Simulation summary

an O vacancy with added 2 H near the interface of amorphous Al2O3 on amorphous SiO2, 0.5 Å into the amorphous SiO2 from interface 1 by DFT-HSE06 (remark: one site in one model; a metastable level; the passivant doesn't stay bonded at the defect; a nearby site is lower; a lower state of another sort isn't counted; this method missed its lab check) → (+1/0) charge transition level above the a-Al2O3 VBM 0.90 eV